Simulation summary

| compound | symmetry | case | method | result |
|---|---|---|---|---|
| orthorhombic MnFe₂Co₂ | Fmmm, orthorhombic | +1.5% isotropic strain within the (001) plane | DFT-PBE | calculated energy band gap 0.00 eV |
| Ni8CAs | P4/mmm | - | MACE-MPA-0 (machine-learned potential) | heat of formation 0.57 eV/atom |
| orthorhombic WMoMnB₂ | Cmmm, orthorhombic | -1.5% isotropic strain within the (001) plane | PET-OMat-S (machine-learned potential) | strain energy 5.172 meV per atom; half-trace of the in-plane stress tensor (compression negative) -5.255 GPa |
| orthorhombic FeCo₃ | Pmm2, orthorhombic | -3% isotropic strain within the (010) plane | DFT-PBE | lattice constant a 2.434 angstrom; b-axis length 4.187 angstrom; unit-cell parameter c 4.183 angstrom; D_calc 9.062 g cm⁻³; mean distance to the closest neighbouring atom 2.413 angstrom; shortest Fe–neighbor distance in the first coordination shell 2.418 angstrom |
| trigonal InGaNAs | P3m1, trigonal | ε_[0001] = +2.4%, uniaxial | PET-OMAD-S (machine-learned potential) | V/N 19.1 Å³/atom |
| trigonal Ru₅Co | P3̄m1, trigonal | - | DFT-PBEsol | DOS near EF (about ±0.4 eV) 0.936 states/eV per atom; electron spin polarization in an energy window around EF -3.76 %; largest local spin magnetic moment μ_spin 1.089 μ_B |
| rhombohedral VMoC₂ | R3̄m, rhombohedral | at 9 GPa | DFT-PBE | V/N 9.5 Å³/atom |
| MoS2 | - | sheet, +1% uniaxial strain along a shortest lattice vector | non-SCC DFTB+LJ (tight binding) | frequency of the lowest Γ-point optical mode (negative values denote imaginary frequencies) 479.1 cm-1 |
| rhombohedral HfFe₃ | R3̄m, rhombohedral | - | DFT (LDA) | total magnetic moment per atom 1.44 μB per atom |
| orthorhombic Ti₂W₃ | Fmmm, orthorhombic | -0.75% isotropic strain within the (010) plane | SCAN | DOS near EF (about ±0.2 eV) 1.043 states/eV per atom |
| trigonal Mo₄SeTe₇ | P3m1, trigonal | ε_[11̄00] = -0.5%, uniaxial | DFT (LDA) | V/N 24.0 Å³/atom |
| rhombohedral CdZnTe₂ | R3̄m, rhombohedral | - | DFT-PBEsol | V/N 24.8 Å³/atom |
| Pb2TeS | P4/mmm | - | PET-OMat-S (machine-learned potential) | C44 12.73 GPa; Hill-averaged Poisson ratio 0.291; longitudinal wave velocity of the polycrystalline aggregate 3.190 km/s; polycrystalline shear wave velocity 1.731 km/s; Debye temperature ΘD from the average sound velocity 182.0 K |
| GeSi3C3Sn | C2 | +4.5% biaxial strain in the (001) plane, other dimensions held | DFT-PBEsol | mean distance to the closest neighbouring atom 2.038 angstrom; shortest Sn–neighbor distance in the first coordination shell 2.233 angstrom; longest Sn bond length in the first coordination shell 2.550 angstrom |
| orthorhombic WMoO₆ | Imma, orthorhombic | +0.5% isotropic strain within the (100) plane | DFT (LDA) | V/N 13.7 Å³/atom |
| Mg2Sb2O7 | C2/m | - | LAK | heat of formation -2.12 eV/atom |